Simulation summary

Y3Ru2Al in P4/mmm by PET-OMat-S (machine-learned potential) => bulk modulus B 84 GPa
Li2YScTe4 in P-1 by BLYP (remark: doubtful: it includes the strain energy of another functional's geometry) => E − E(P2/m ordering) 55.81 meV atom⁻¹
ZrMnZn3Hg in R3m by HSE12s => total magnetic moment per atom 0.5 μB/atom
Ru2TaVO8 in Imm2, +2.4% (010) biaxial strain by GGA-PBEsol => volume 11 Å³/atom
HgSnSeTe in R3m by r²SCAN+rVV10 (remark: doubtful) => relative energy vs. the Amm2 polymorph -83.94 meV atom⁻¹
Ca2SF2 in P-3m1 by HSE06+BSE => lowest direct exciton binding energy 0.585 eV, spectral position of the lowest-energy bright exciton 4.209 eV, real part of the complex refractive index at 589 nm with excitonic effects 1.976
Ca3Ag2Sn2Sb4 in P-3m1 by r²SCAN+rVV10 => density 5.462 g/cc, average nearest-neighbour interatomic distance 2.955 Å, lattice parameter a 4.590 Å, unit cell dimension c 17.67 Å, average distance from the Sb site to its first coordination shell 2.981 Å
AgAuCdSiSe4 in I-4 by GGA-PBEsol => density 6.340 g/cc, average nearest-neighbour interatomic distance 2.424 Å, lattice parameter a 5.836 Å, unit cell dimension c 11.71 Å, mean distance d_avg of the 4 nearest atoms from the Au site 2.571 Å
perovskite magnesium metagermanate in Pnma by LAK (remark: doubtful: it includes the strain energy of another functional's geometry) => ΔEf -2.3 eV atom⁻¹ [experimental value: MgGeO3 (phase not stated): formation enthalpy = -1208.3 kJ/mol, or -2.5046 eV/atom (298 K)]
SrCaSSe in R3m by MACE-MPA-0 (machine-learned potential) => C44 37.15 GPa, polycrystalline Poisson's ratio ν (Hill average) 0.229, longitudinal acoustic velocity (polycrystalline average) 4.998 km s⁻¹, transverse acoustic velocity vT in polycrystalline form 2.962 km s⁻¹, Debye temperature derived from elastic moduli 324.8 K
AlB3N4 in Amm2 by LDA => calculated VBM–CBM gap 4.7 eV
Ga2SeSTe in Cc, +4.5% shear strain between [010] and [001] by LAK => calculated minimum direct band gap 2.358 eV
MnRh2Cu6 in C2/m by GGA-PBEsol => electronic DOS in a window of about ±0.2 eV centered on the Fermi energy 0.566 states/eV per atom, spin polarisation in the vicinity of the Fermi level 12.12 %, maximum spin magnetic moment on a single atom 3.195 μ_B
K2PbBr6 in I4/m by GGA-PBEsol => calculated VBM–CBM gap 0.7 eV
Sc3RhIr2Ge3 in Amm2 by vdW-DF-cx (remark: doubtful: it includes the strain energy of another functional's geometry) => ΔEf -1.0 eV atom⁻¹
CsCl-type NiMn, ε_[001] = +2%, uniaxial by PBEsol+DMFT => max. long-lived d moment (PM state) 3.533 μ_B, maximum instantaneous local moment of a d shell 3.685 μ_B